DFT results

Crystal & Case & Method & Remark & Result \\
\hline
5-layer WSe$_2$ slab with the stacking sequence AbA BcB AbA BcB AbA & stacking sequence read from the bottom up, capital letters denote anions & rev-vdW-DF2 with spin-orbit coupling & not checked against measurements & valence band edge E$_v$ at the zone centre relative to the vacuum above the top surface -5.003 eV; wavefunction weight on layer 1 from the bottom at the valence band edge E$_v$ 6 %; wavefunction weight on layer 2 from the bottom at the valence band edge E$_v$ 27 %; wavefunction weight on layer 3 from the bottom at the valence band edge E$_v$ 35 %; wavefunction weight on layer 4 from the bottom at the valence band edge E$_v$ 27 %; wavefunction weight on layer 5 from the bottom at the valence band edge E$_v$ 6 % \\
a 5-layer stack of WS2 in AbA BcB CbC BaB AbA stacking & sites lettered from the bottom, anions in capitals & rev-vdW-DF2 & not checked against measurements & VBM relative to the vacuum level above -5.403 eV; energy of the conduction band bottom with the top-side vacuum level set to zero -4.343 eV \\
4-layer MoS$_2$ with AbA BaB AbA BaB stacking & stacking sequence read from the bottom up, capital letters denote anions & rev-vdW-DF2 with spin-orbit coupling & not checked against measurements & valence band edge E$_v$ at the zone centre relative to the vacuum above the top surface -5.570 eV; wavefunction weight on layer 1 from the bottom at the valence band edge E$_v$ 10 %; wavefunction weight on layer 2 from the bottom at the valence band edge E$_v$ 40 %; wavefunction weight on layer 3 from the bottom at the valence band edge E$_v$ 40 %; wavefunction weight on layer 4 from the bottom at the valence band edge E$_v$ 10 %; E$_C$ − E$_{vac}$,top at 0.53 of the Γ→K path -4.594 eV \\
mirror-symmetric WS$_2$/MoS$_2$/WS$_2$ trilayer in the AbA/BcB/AbA configuration & stacking order: bottom → top, anions: uppercase, in-plane lattices: strained to match & HSE06 on r2SCAN+rVV10 geometries & not checked against measurements & valence band edge E$_v$ at the zone centre relative to the vacuum above the top surface -5.691 eV; wavefunction weight on layer 1 from the bottom at the valence band edge E$_v$ 25 %; wavefunction weight on layer 2 from the bottom at the valence band edge E$_v$ 50 %; wavefunction weight on layer 3 from the bottom at the valence band edge E$_v$ 25 %; conduction band edge at K with respect to the vacuum level above the slab -4.162 eV; projected weight of the lowest-energy conduction band state on layer 1 from the bottom 0.00 % \\
MoSSe-on-MoSe$_2$ heterobilayer in AbA BaB registry (Se-Mo-S with Se at the interface) & stacking order: bottom → top, anions: uppercase, in-plane lattices: strained to match & rev-vdW-DF2 with spin-orbit coupling & not checked against measurements & valence band edge E$_v$ at the zone centre relative to the vacuum above the top surface -6.044 eV; wavefunction weight on layer 1 from the bottom at the valence band edge E$_v$ 25 %; wavefunction weight on layer 2 from the bottom at the valence band edge E$_v$ 75 %; E$_C$ − E$_{vac}$,top at 0.55 of the Γ→K path -4.897 eV; projected weight of the lowest-energy conduction band state on layer 1 from the bottom 64 %; projected weight of the lowest-energy conduction band state on layer 2 from the bottom 36 % \\
5-layer stack of BN in Ab Ca Bc Ab Ba stacking & stacking sequence read from the bottom up, capital letters denote anions & r2SCAN+rVV10 & not checked against measurements & valence-band maximum (VBM) energy referenced to the upper vacuum level, at a fraction 0.95 of the path from Γ to K -6.095 eV; wavefunction weight on layer 1 from the bottom at the valence band edge E$_v$ 0.00 %; wavefunction weight on layer 2 from the bottom at the valence band edge E$_v$ 0.00 %; wavefunction weight on layer 3 from the bottom at the valence band edge E$_v$ 1 %; wavefunction weight on layer 4 from the bottom at the valence band edge E$_v$ 38 %; wavefunction weight on layer 5 from the bottom at the valence band edge E$_v$ 61 % \\
an SnS-type monolayer of SnS & relaxed from a polar start & r2SCAN+rVV10 & not checked against measurements & valence band edge E$_v$ at the zone centre relative to the vacuum above the top surface -4.932 eV; E$_C$ − E$_{vac}$,top at 0.80 of the Γ→Y path -3.070 eV \\
a 3-layer stack of GaSe in AbbA BccB CbbC stacking & sites lettered from the bottom, anions in capitals & r2SCAN+rVV10 & not checked against measurements & valence-band maximum (VBM) energy referenced to the upper vacuum level, at a fraction 0.11 of the path from Γ to K -5.584 eV; wavefunction weight on layer 1 from the bottom at the valence band edge E$_v$ 25 %; wavefunction weight on layer 2 from the bottom at the valence band edge E$_v$ 50 %; wavefunction weight on layer 3 from the bottom at the valence band edge E$_v$ 24 %; zone-center conduction-band minimum (CBM) measured from the upper-surface vacuum level -3.753 eV; projected weight of the lowest-energy conduction band state on layer 1 from the bottom 31 % \\
4-layer stack of InSe in AbbA BccB AbbA BccB stacking & stacking sequence read from the bottom up, capital letters denote anions & rev-vdW-DF2 with spin-orbit coupling & not checked against measurements & valence-band maximum (VBM) energy referenced to the upper vacuum level, at a fraction 0.15 of the path from Γ to K -5.607 eV; wavefunction weight on layer 1 from the bottom at the valence band edge E$_v$ 15 %; wavefunction weight on layer 2 from the bottom at the valence band edge E$_v$ 34 %; wavefunction weight on layer 3 from the bottom at the valence band edge E$_v$ 35 %; wavefunction weight on layer 4 from the bottom at the valence band edge E$_v$ 16 %; zone-center conduction-band minimum (CBM) measured from the upper-surface vacuum level -5.027 eV \\
AbA/BaB/AbA-stacked 3-layer H-MoTe$_2$ & stacking sequence read from the bottom up, capital letters denote anions & optB86b-vdW & not checked against measurements & VBM relative to the vacuum level above -4.964 eV; energy of the conduction band bottom with the top-side vacuum level set to zero -4.097 eV \\
bilayer of α-In2Se3-type Ga2Se3 (fourfold side down) in AbBcA CaAbC stacking & stacking sequence read from the bottom up, capital letters denote anions & r2SCAN+rVV10 & not checked against measurements & valence band edge relative to the vacuum level above the top surface (at 0.32 of the distance from Γ to M) -6.371 eV; wavefunction weight on layer 1 from the bottom at the valence band edge E$_v$ 0.00 %; wavefunction weight on layer 2 from the bottom at the valence band edge E$_v$ 100 %; E$_{CBM}$ at M w.r.t. the vacuum above the top surface -6.137 eV; projected weight of the lowest-energy conduction band state on layer 1 from the bottom 97 %; projected weight of the lowest-energy conduction band state on layer 2 from the bottom 3 % \\
an antiparallel bilayer of H-WTe2 on H-MoTe2 in AbA BaB stacking & sites lettered from the bottom, anions in capitals, strained to a common lattice & LDA & not checked against measurements & VBM relative to the vacuum level above -4.951 eV; energy of the conduction band bottom with the top-side vacuum level set to zero -4.003 eV \\
3-layer stack of α-In2Se3 (fourfold side down) in AbBcA CbBaC AbBcA stacking & stacking sequence read from the bottom up, capital letters denote anions & r2SCAN+rVV10 & not checked against measurements; rough, as the gap is nearly or fully closed & valence band edge relative to the vacuum level above the top surface (at 0.30 of the distance from Γ to M) -6.706 eV; wavefunction weight on layer 1 from the bottom at the valence band edge E$_v$ 0.00 %; wavefunction weight on layer 2 from the bottom at the valence band edge E$_v$ 0.00 %; wavefunction weight on layer 3 from the bottom at the valence band edge E$_v$ 100 %; zone-center conduction-band minimum (CBM) measured from the upper-surface vacuum level -6.780 eV; projected weight of the lowest-energy conduction band state on layer 1 from the bottom 0.00 % \\
three-layer MoSe$_2$/WSe$_2$/WSe$_2$ vdW heterostack with MoSe$_2$ at the bottom and stacking order AbA-CaC-AbA & stacking order: bottom → top, anions: uppercase, in-plane lattices: strained to match & rev-vdW-DF2 & not checked against measurements & VBM relative to the vacuum level above -5.180 eV; energy of the conduction band bottom with the top-side vacuum level set to zero -4.081 eV \\
antiparallel bilayer of CdI2-type PbCl2 on InSe in AbbA CbA stacking & stacking order: bottom → top, anions: uppercase, in-plane lattices: strained to match & optB86b-vdW & not checked against measurements & VBM relative to the vacuum level above -5.947 eV; energy of the conduction band bottom with the top-side vacuum level set to zero -4.656 eV \\
AbA-BaB-stacked bilayer of Janus H-WSTe (Te-W-S, bottom to top) on WSe$_2$ & stacking order: bottom → top, anions: uppercase, in-plane lattices: strained to match & LDA & not checked against measurements & VBM relative to the vacuum level above -6.022 eV; energy of the conduction band bottom with the top-side vacuum level set to zero -5.069 eV \\
single-layer SnTe with the SnS-type structure & zigzag-direction strain of +4%, laterally clamped, geometry optimization from a polar state & HSE06 on r2SCAN+rVV10 geometries & not checked against measurements; another form is lower than the polar one & valence-band maximum (VBM) energy referenced to the upper vacuum level, at a fraction 0.80 of the path from Γ to Y -4.699 eV; conduction band minimum relative to the vacuum above (at 0.80 of the way from Γ to X) -3.464 eV \\
single-layer GeSe with the SnS-type structure & biaxially strained by -2%, initialized in a polar state and then relaxed & LDA & not checked against measurements & VBM relative to the vacuum level above -4.051 eV; energy of the conduction band bottom with the top-side vacuum level set to zero -3.577 eV \\
single-layer NbOBr$_2$ with the NbOI$_2$-type structure & structural relaxation initialized in a polar state & HSE06 on r2SCAN+rVV10 geometries & not checked against measurements & valence band maximum relative to the vacuum above (at X) -6.425 eV; conduction band edge at Y with respect to the vacuum level above the slab -4.603 eV \\